crystal; symmetry; functional; result
monoclinic copper cadmium aluminum telluride CuCdAlTe3; Cm; DFT-HSE06; "n-type Fermi surface complexity factor Nv*K* from HSE06 0.9; HSE06 electron effective mass along the lightest direction 0.12 m0; HSE06 electron effective mass along the heaviest direction 0.19 m0; smallest HSE06 direct gap between the first and second conduction bands near the band edge 0.83 eV; assured electron complexity factor (HSE06) 0.9; assured DOS mass md* for electrons from HSE06 0.14 m0"
Al5C3N; P63/mmc; DFT-HSE06; "n-type Fermi surface complexity factor Nv*K* from HSE06 3.4; HSE06 electron effective mass along the lightest direction 0.30 m0; HSE06 electron effective mass along the heaviest direction 0.59 m0; smallest HSE06 direct gap between the first and second conduction bands near the band edge 0.06 eV; assured electron complexity factor (HSE06) 3.4; assured DOS mass md* for electrons from HSE06 0.82 m0"
tetragonal As2Si2Zn; I4_1/amd; DFT-HSE06; "n-type Fermi surface complexity factor Nv*K* from HSE06 0.8; HSE06 electron effective mass along the lightest direction 0.12 m0; HSE06 electron effective mass along the heaviest direction 0.23 m0; smallest HSE06 direct gap between the first and second conduction bands near the band edge 0.21 eV; assured electron complexity factor (HSE06) 0.8; assured DOS mass md* for electrons from HSE06 0.12 m0"
wurtzite InN; P6_3mc; DFT-HSE06; "n-type Fermi surface complexity factor Nv*K* from HSE06 0.9; HSE06 electron effective mass along the lightest direction 0.07 m0; HSE06 electron effective mass along the heaviest direction 0.08 m0; assured electron complexity factor (HSE06) 0.9; assured DOS mass md* for electrons from HSE06 0.07 m0; minimum vertical separation between the two lowest conduction bands near the CBM (HSE06, up to 5 eV) 3.16 eV"